At the HSE06 on r2SCAN geometries level, a Zn atom (neighbours O at 1.97, 2.01, 2.04 and 2.09 Å; H at 1.81 Å; nearest metal Ga at 2.97 Å; 1.81 Å from the defect) at interstitial H (charge -1; as H on metal; nearest metals Zn at 1.8 Å, Zn at 2.0 Å, Ga at 2.0 Å, Ga at 2.8 Å and Zn at 3.1 Å) in amorphous InGaZnO4 cooled from the melt at 3 K/ps (remark: such values missed their lab check; a learned potential made the glass; usually not the lowest form at this charge; the sign means little, as η is near 1) shows a quadrupole coupling C_Q of ⁶⁷Zn of -7.1 MHz and a field-gradient asymmetry η of 1.
At the r²SCAN level, a Zn atom (bonded to 4 O; 3.49 Å from the defect) at an O vacancy holding two H (charge 0; as two H on metals; the missing O was bonded to 1 In, 1 Ga and 2 Zn; nearest metals Ga at 1.8 Å, Zn at 1.8 Å, Zn at 2.5 Å, In at 2.9 Å and Zn at 3.5 Å) in amorphous indium gallium zinc oxide with an atomic ratio of In:Ga:Zn = 1:3:6 (remark: such values missed their lab check; a learned potential made the glass; includes a lasting rearrangement of the glass) shows a quadrupole coupling C_Q of ⁶⁷Zn of -15.9 MHz and a field-gradient asymmetry η of 0.68.
At the HSE06 on r2SCAN geometries level, a Zn atom (bonded to 5 O; 3.66 Å from the defect) at interstitial H (charge -1; as H on metal; nearest metals Zn at 1.6 Å, Zn at 1.7 Å, Zn at 2.2 Å, Zn at 2.8 Å and Zn at 3.2 Å) in amorphous oxide of Ga and Zn in the atomic ratio 1:5 (remark: such values missed their lab check; a learned potential made the glass; usually not the lowest form at this charge; includes a lasting rearrangement of the glass) shows a quadrupole coupling C_Q of ⁶⁷Zn of -19.4 MHz.
According to r²SCAN, a Zn atom (bonded to 4 O; 2.65 Å from the defect) at interstitial H (charge -1; as a hydroxyl; nearest metals Zn at 2.5 Å, Zn at 2.5 Å, Zn at 2.6 Å, Ga at 2.7 Å and In at 2.8 Å) in amorphous indium gallium zinc oxide with an atomic ratio of In:Ga:Zn = 1:1:2 (remark: such values missed their lab check; a learned potential made the glass; metals trap two of the electrons, and in HSE06 such forms are almost never as stable as charge +1; includes a lasting rearrangement of the glass; the sign means little, as η is near 1) has a quadrupole coupling C_Q of ⁶⁷Zn of 8.3 MHz and a field-gradient asymmetry η of 0.92.
According to r2SCAN with semicore states, a Zn atom (bonded to 4 O at 1.94 to 2.10 Å) in amorphous indium gallium zinc oxide with an atomic ratio of In:Ga:Zn = 5:1:3 (defect-free, melt-quenched sample 2) (remark: such values missed their lab check; a learned potential made the glass) has a quadrupole coupling C_Q of ⁶⁷Zn of 14.2 MHz.
According to LAK on r2SCAN geometries, a Zn atom (bonded to 4 O; 3.14 Å from the defect) at an O vacancy (charge +2; the missing O was bonded to 1 Ga and 3 Zn; nearest metals Ga at 2.1 Å, Zn at 2.2 Å, Zn at 2.4 Å, Zn at 3.1 Å and Zn at 3.1 Å) in amorphous oxide of Ga and Zn in the atomic ratio 1:2 (remark: such values missed their lab check; a learned potential made the glass; the sign means little, as η is near 1) has a quadrupole coupling C_Q of ⁶⁷Zn of -20.2 MHz.
At the r²SCAN level, a Zn atom (bonded to 4 O; 3.99 Å from the defect) at an O vacancy (charge 0; the missing O was bonded to 1 In, 1 Ga and 1 Zn; nearest metals Ga at 1.6 Å, Zn at 1.7 Å, In at 2.3 Å, In at 3.0 Å and Zn at 3.1 Å) in amorphous In-Ga-Zn oxide (In:Ga:Zn = 4:2:3) (remark: such values missed their lab check; a learned potential made the glass) shows a quadrupole coupling C_Q of ⁶⁷Zn of 15.7 MHz and a field-gradient asymmetry η of 0.65.
At the HSE06 on r2SCAN geometries level, a Zn atom (bonded to 3 O; to 5 O without the defect; 1.92 Å from the defect) at an O vacancy (charge 0; the missing O was bonded to 1 In and 3 Zn; nearest metals In at 1.7 Å, Zn at 1.8 Å, Zn at 1.9 Å, Zn at 2.3 Å and Zn at 3.4 Å) in amorphous oxide of In and Zn in the atomic ratio 1:3 (remark: such values missed their lab check; a learned potential made the glass) shows a quadrupole coupling C_Q of ⁶⁷Zn of 12.1 MHz.